Simulation summary

## TaNbWS6 [Cm, #8], two-dimensional structure, thickness 1 layer
PBE+D3(BJ) results
cleavage energy: 0.57 J m⁻²

## Sb2Te3 [R-3m, #166], two-dimensional structure, thickness 1 layer
PBE+D3(BJ) results
cleavage energy: 0.50 J m⁻²

## ZrTiS2Se2 [Pm, #6], two-dimensional structure, thickness 1 layer
optB88-vdW results
cleavage energy: 0.42 J m⁻²

## GeBi2Te4 [R-3m, #166], two-dimensional structure, thickness 1 layer
rev-vdW-DF2 results
cleavage energy: 0.33 J m⁻²